Computed values

1. tetragonal PdNi$_2$Ga intermetallic [P4/mmm, #123], +0.8% biaxial strain in the (110) plane: PET-OMat-S (machine-learned potential) lowest optical phonon at the zone centre (negative if imaginary) 110.2 cm⁻¹
2. orthorhombic Zr$_2$Co$_2$Sn intermetallic [Cmmm, #65]: r2SCAN meta-GGA lowest optical phonon at the zone centre (negative if imaginary) 89.73 cm⁻¹
3. orthorhombic Cu$_2$SnS$_2$Se [Imm2, #44]: PET-OMAD-S (machine-learned potential) lowest optical phonon at the zone centre (negative if imaginary) 58.75 cm⁻¹
4. rhombohedral MgPb$_3$S$_3$Se [R3m, #160]: HSE06 hybrid DFT lowest optical phonon at the zone centre (negative if imaginary) 37.31 cm⁻¹